Calculated properties

1. h-BN (P63/mmc), N on B's site, at the measured lattice, charge -1, spin 1/2, about Cs symmetry, nucleus: N with 2 N at 1.42 Å, part of the defect and with the most spin: r²SCAN on HSE06 geometries (remark: a lower, rearranged state exists; in a test radical the isotropic part was over 25% off the all-electron value) isotropic part of the nitrogen-14 hyperfine tensor 67.9 MHz, dipolar hyperfine coupling T of ¹⁴N (A∥ = A_iso + 2T) 37.3 MHz
2. wurtzite AlN (P63mc), Y on Al's site next to a vacancy of N, charge +2, spin 1/2, about Cs symmetry, nucleus: N with 4 Al at 1.82 to 1.91 Å, 1.82 Å from the atom with the most spin, mean of 2 alike: PBEsol on HSE06 geometries isotropic part of the nitrogen-14 hyperfine tensor 4.65 MHz, dipolar hyperfine coupling T of ¹⁴N (A∥ = A_iso + 2T) 1.52 MHz, Voronoi spin population of the atom 0.030 electrons
3. wurtzite GaN (#186), scandium-vacancy pair (Sc_{Ga}–V_{Ga}), charge 0, spin 3/2, about Cs symmetry, nucleus: N with 3 Ga at 1.94 to 1.95 Å, 3.61 Å from the atom with the most spin: HSE06 hybrid DFT isotropic part of the nitrogen-14 hyperfine tensor 12.0 MHz, dipolar hyperfine coupling T of ¹⁴N (A∥ = A_iso + 2T) 12.4 MHz, C_Q(¹⁴N) 3.96 MHz, quadrupole asymmetry parameter 0.04, Voronoi spin population of the atom 0.818 electrons, s contribution to the site's PAW-sphere spin magnetisation 0.023 electrons
4. beta-N₄Si₃, osmium at the silicon position, charge +2, spin 1, about Cs symmetry, nucleus: N with 2 Si at 1.80 Å and 1 Os at 1.89 Å, 1.89 Å from the atom with the most spin: HSE06 hybrid DFT (remark: the ground state is unsure) isotropic part of the nitrogen-14 hyperfine tensor 2.89 MHz, dipolar hyperfine coupling T of ¹⁴N (A∥ = A_iso + 2T) 5.96 MHz, C_Q(¹⁴N) 1.48 MHz, quadrupole asymmetry parameter 0.37, Voronoi spin population of the atom 0.262 electrons, s contribution to the site's PAW-sphere spin magnetisation 0.005 electrons